We ran the study of adsorption in HSE06+D4 (starting from r2SCAN's structures) on a (001) slab of Sr<sub>3</sub>Al<sub>2</sub>O<sub>6</sub> (I4/mmm, #139) and found that its adsorption energy ΔE_F calculated with HSE06+D4 is 1.552 eV.